When Pb2Sb2Te3 (space group #166) is calculated with rev-vdW-DF2, the volume is 37.5 Å³/atom.

When Y3S5 (space group P21/c) is calculated with r²SCAN+rVV10, the volume is 21.4 Å³/atom.

When Be4NiO5 (space group #31) is calculated with r2SCAN, the density is 3.94 g/cm³, the energy above competing phases is 44 meV/atom and the cohesive energy is 5.98 eV/atom.

We ran r²SCAN+rVV10 on BiCuInSe4 (space group #11) and found that its magnetic moment is 0.00 μB/atom.

When the (0 1 2) surface plane of BN2Nb4 (space group #63) is calculated with r2SCAN, the surface energy is 2.14 J/m2.

We ran spin-polarised G0W0 from r²SCAN+U on Cu3FeRh4O9 (space group P-6m2) (start: r²SCAN+U) and found that its margin from the conduction edge up to the lowest empty d level by G0W0 from r2SCAN+U is 0.00 eV.

When the (3 3 1) surface plane of full-Heusler Co2GeSc is calculated with r2SCAN, the surface energy is 1.86 J/m2.

When Ba2PI (space group R-3m) is calculated with r2SCAN, the volume is 40.8 Å³/atom.

We ran r2SCAN on Ag2BaMnO6 (space group #2) and found that its formation energy is -1.32 eV/atom.

When BeMoO3 (space group #14) is calculated with r2SCAN, the theoretical band gap is 0.48 eV.

When Gd2Mg2O5 (space group #164) is calculated with r2SCAN, the density is 6.26 g/cm³ and the cohesive energy is 6.15 eV/atom.

We ran PBEsol+DMFT at 600 K with a fixed double counting, paramagnetic on BaCo2AsP (space group I4mm) (double counting: fixed, bands: pbesol, kelvin: 600) and found that its paramagnet's gap by DMFT is 0.0 eV, its mass enhancement by DMFT is 1.43, its electronic heat capacity coefficient γ by DMFT, per formula unit is 20.9 mJ/(mol K²), its paramagnet's largest lasting local moment along one axis by DMFT is 0.28 μB and its largest instantaneous local moment along one axis by DMFT is 1.42 μB.

When Ti2Fe2Co2SnGe (space group P4mm) (double counting: fixed, bands: pbesol, kelvin: 600) is calculated with PBEsol+DMFT at 600 K with a fixed double counting, the magnetic ions' share of the states at the poorer edge of the gap by DMFT, taken as 0 if there is no gap or a wide band sets it is 0.00 %.

When FeMoF6 (space group P2/c) is calculated with HSE06, the formation energy is -2.61 eV/atom.

We ran r2SCAN on Nb5V2N8 (space group Cmcm) and found that its volume is 10.5 Å³/atom.

We ran r²SCAN+rVV10 on Mo3As5 (space group Pm) and found that its magnetic moment is 0.00 μB/atom.